Calculated properties

1. IrSi<sub>2</sub>Zr (space group Cmcm, #63): r²SCAN mean net atomic charge of Zr from Bader analysis 1.64 e, mean net atomic charge of Ir from Bader analysis -2.60 e, mean net atomic charge of Si from Bader analysis 0.48 e
2. CLa<sub>14</sub>O<sub>7</sub>Sb<sub>8</sub> (space group P4bm, #100): r²SCAN+rVV10 mean net atomic charge of La from Bader analysis 1.78 e, mean net atomic charge of C from Bader analysis -1.86 e, mean net atomic charge of Sb from Bader analysis -1.67 e, mean net atomic charge of O from Bader analysis -1.38 e
3. ordered In<sub>0.5</sub>Ga<sub>0.5</sub> (space group Pmmn, #59): r²SCAN mean net atomic charge of In from Bader analysis 0.12 e, mean net atomic charge of Ga from Bader analysis -0.12 e
4. S<sub>2</sub>Sc<sub>2</sub>Se (space group Immm, #71): r²SCAN mean net atomic charge of Sc from Bader analysis 1.86 e, mean net atomic charge of Se from Bader analysis -1.22 e, mean net atomic charge of S from Bader analysis -1.25 e
5. AsGaOV (space group P4/nmm, #129): r²SCAN mean net atomic charge of V from Bader analysis 1.59 e, mean net atomic charge of Ga from Bader analysis 0.58 e, mean net atomic charge of As from Bader analysis -0.78 e, mean net atomic charge of O from Bader analysis -1.39 e
6. Hg3MnO2F6 (space group P-3m1): r²SCAN+U+rVV10 mean net atomic charge of Hg from Bader analysis 1.18 e, mean net atomic charge of Mn from Bader analysis 2.27 e, mean net atomic charge of O from Bader analysis -0.90 e, mean net atomic charge of F from Bader analysis -0.67 e
7. HfSc<sub>2</sub>Se<sub>4</sub> (space group Cmmm, #65): r²SCAN mean net atomic charge of Sc from Bader analysis 1.67 e, mean net atomic charge of Hf from Bader analysis 1.91 e, mean net atomic charge of Se from Bader analysis -1.31 e
8. ScAuAl4Ge2 (space group R-3m): r²SCAN mean net atomic charge of Sc from Bader analysis 1.56 e, mean net atomic charge of Au from Bader analysis -4.13 e, mean net atomic charge of Al from Bader analysis 1.87 e, mean net atomic charge of Ge from Bader analysis -2.45 e
9. La2MnPd3Sn4 (space group P-4m2): r²SCAN mean net atomic charge of La from Bader analysis 1.58 e, mean net atomic charge of Mn from Bader analysis 0.43 e, mean net atomic charge of Pd from Bader analysis -0.99 e, mean net atomic charge of Sn from Bader analysis -0.15 e
10. Sc3RhAl3Ge2 (space group P-62m): r²SCAN mean net atomic charge of Sc from Bader analysis 1.52 e, mean net atomic charge of Rh from Bader analysis -3.90 e, mean net atomic charge of Al from Bader analysis 1.41 e, mean net atomic charge of Ge from Bader analysis -2.45 e
11. Li2CeSnS4 (space group P2/m): r²SCAN mean net atomic charge of Li from Bader analysis 0.91 e, mean net atomic charge of Ce from Bader analysis 1.89 e, mean net atomic charge of Sn from Bader analysis 1.26 e, mean net atomic charge of S from Bader analysis -1.24 e
12. HfPd<sub>6</sub>Zr<sub>5</sub> (space group C2/m, #12): r²SCAN mean net atomic charge of Hf from Bader analysis 1.70 e, mean net atomic charge of Zr from Bader analysis 1.40 e, mean net atomic charge of Pd from Bader analysis -1.45 e
13. AlGa<sub>2</sub>Mn<sub>3</sub> (space group Cmmm, #65): r²SCAN mean net atomic charge of Mn from Bader analysis 0.09 e, mean net atomic charge of Ga from Bader analysis -0.53 e, mean net atomic charge of Al from Bader analysis 0.80 e
14. Mg<sub>3</sub>PdPt<sub>2</sub>Y<sub>3</sub> (space group P-62m, #189): r²SCAN mean net atomic charge of Y from Bader analysis 1.65 e, mean net atomic charge of Mg from Bader analysis 1.39 e, mean net atomic charge of Pd from Bader analysis -3.30 e, mean net atomic charge of Pt from Bader analysis -2.90 e
15. CsCl-type RuZr: r²SCAN mean net atomic charge of Zr from Bader analysis 1.55 e, mean net atomic charge of Ru from Bader analysis -1.55 e
16. B<sub>2</sub>Pd<sub>3</sub>Rh (space group C2/m, #12): r²SCAN mean net atomic charge of Rh from Bader analysis -0.21 e, mean net atomic charge of Pd from Bader analysis -0.10 e, mean net atomic charge of B from Bader analysis 0.25 e
17. K<sub>3</sub>O<sub>3</sub>Ru (space group Cmcm, #63): r²SCAN mean net atomic charge of K from Bader analysis 0.82 e, mean net atomic charge of Ru from Bader analysis 0.97 e, mean net atomic charge of O from Bader analysis -1.14 e
18. FrH<sub>2</sub>N (space group P2<sub>1</sub>/m, #11): r²SCAN mean net atomic charge of Fr from Bader analysis 0.83 e, mean net atomic charge of N from Bader analysis -1.34 e, mean net atomic charge of H from Bader analysis 0.25 e
19. ZrNbSi (space group I4/mmm): r²SCAN mean net atomic charge of Zr from Bader analysis 1.38 e, mean net atomic charge of Nb from Bader analysis 0.38 e, mean net atomic charge of Si from Bader analysis -1.76 e
20. CoFe<sub>2</sub>MnP<sub>2</sub> (space group Pmc2<sub>1</sub>, #26): r²SCAN mean net atomic charge of Mn from Bader analysis 0.86 e, mean net atomic charge of Fe from Bader analysis 0.38 e, mean net atomic charge of Co from Bader analysis -0.01 e, mean net atomic charge of P from Bader analysis -0.81 e
21. Sr3Ag2Au9 (space group Immm): r²SCAN mean net atomic charge of Sr from Bader analysis 1.48 e, mean net atomic charge of Ag from Bader analysis 0.08 e, mean net atomic charge of Au from Bader analysis -0.51 e
22. In<sub>9</sub>Mg<sub>11</sub>Ni<sub>4</sub> (space group Cmmm, #65): r²SCAN mean net atomic charge of Mg from Bader analysis 1.49 e, mean net atomic charge of Ni from Bader analysis -1.67 e, mean net atomic charge of In from Bader analysis -1.08 e
23. Ba<sub>4</sub>Nb<sub>3</sub>O<sub>12</sub>Pu (space group Im-3m, #229): r²SCAN+U mean net atomic charge of Ba from Bader analysis 1.58 e, mean net atomic charge of Pu from Bader analysis 2.07 e, mean net atomic charge of Nb from Bader analysis 2.58 e, mean net atomic charge of O from Bader analysis -1.34 e
24. BaPd<sub>9</sub>Sc<sub>2</sub> (space group R-3m, #166): r²SCAN mean net atomic charge of Ba from Bader analysis 1.24 e, mean net atomic charge of Sc from Bader analysis 1.68 e, mean net atomic charge of Pd from Bader analysis -0.51 e